Q: What does r²SCAN+rVV10 give for the (10-10) surface of Sc-Co-Al-Sn compound Sc₃CoAl₃Sn₂ (P-62m, #189) (6.0 Å film)?
A: The electron work function is 4.06 eV.

Q: What does PET-OMat-S+D3(BJ) (machine-learned potential) give for K₃BAs₂ (C2/c, #15)?
A: The average volume per atom is 30.1 Å^3/atom.

Q: What does DFT (LDA) give for the cesium cadmium mercury telluride Cs₄CdHgTe₄ (I222, #23) (remark: doubtful: it includes the strain energy of another functional's geometry)?
A: The alloy formation enthalpy from the Ibam parent compounds Cs₂CdTe₂ and Cs₂HgTe₂ is 0.691 meV atom⁻¹.

Q: What does WC give for the Ca₂BN₂F (001) surface (Pnma, #62) (14.9 Å film)?
A: The calculated minimum vertical band gap is 2.504 eV.

Q: What does DFT-HSE06 give for the vanadium nitride V₈N (P4₂/mnm, #136)?
A: The calculated band gap is 0.00 eV.

Task: estimate the DFT-PBEsol result for I substituting for S in zinc-blende CdS (F-43m) (1 in 16).
Answer: calculated largest gap near EF 0.956 eV and calculated energy of the lowest unoccupied state relative to the highest occupied state 0.000 eV
Experiment gives undoped CdS (sphalerite, F-43m) a band gap of 2.42 eV (298 K).

Task: estimate the r²SCAN+SOC result for substitutional Zr on the Hf site (Zr_{Hf}) (next to 6 N) in Hf₂VCN₂ (P3m1, #156) (1 in 8) (remark: doubtful: the cells may differ in a second way, such as a distortion that only some of them made, so their differences needn't come from the stated change).
Answer: near-Fermi-level density of states (DOS, window half-width ≈ 0.4 eV) 0.358 states/eV per atom

Q: What does DFT-r2SCAN give for a neutral Au-on-Pt antisite (AuPt) in Mg-Pt-Au compound MgPtAu₆ (C2/m, #12) (32-atom cell, from the pure elements)?
A: The E_form is 0.19 eV.

Task: estimate the DFT-HSE06 result for the (10-10) surface of calcium tantalum nitride CaTaN₂ (R-3m, #166) (5.4 Å film).
Answer: electron work function 3.80 eV

Q: What does DFT (LDA) give for substitutional S on the Se site (SSe) (6-fold site) in yttrium scandium selenide YSc₆Se₈ (I4/mmm, #139) (1 in 16)?
A: The near-Fermi-level density of states (DOS, window half-width ≈ 0.4 eV) is 0.466 states/eV per atom.

Task: estimate the r²SCAN+SOC result for the (110) surface of Ti3Se (I-4) (14.2 Å film).
Answer: surface energy 1.56 J m⁻²

Task: estimate the DFT-r2SCAN result for the Ag-Ga-Sn compound Ag₄GaSn (C2/m, #12).
Answer: near-Fermi-level density of states (DOS, window half-width ≈ 0.4 eV) 0.286 states/eV per atom